DFT results

orthorhombic SnWO4, biaxially strained by +2.25% in the (100) plane
functional: HSE06
longest Sn–neighbour distance in the first coordination sphere: 2.386 Å
lattice strain Δd/d0 of the (100) planes: -1.104 %